one Ge atom filling a single Ru vacancy 4.3 Å beneath the Al-terminated (100) facet of RuAl by BEEF-vdW on rescaled rev-vdW-DF2 geometries (remark: the same calculation in rev-vdW-DF2 missed its lab check on pure metals) -> E_f(Ge_Ru) with respect to solid Ge and Ru 0.98 eV
single P impurity on a lattice site in the uppermost plane of the stepped (211) surface of Ir by BEEF-vdW on rescaled rev-vdW-DF2 geometries (remark: the same calculation in rev-vdW-DF2 missed its lab check on pure metals) -> P-on-Ir defect formation energy E_f (chemical potentials: gas-phase PH3 − 3/2 H2 for P, elemental solid for Ir) -1.78 eV, energy of segregation from the corresponding site 4.6 Å deep to this site (negative if favorable) -2.95 eV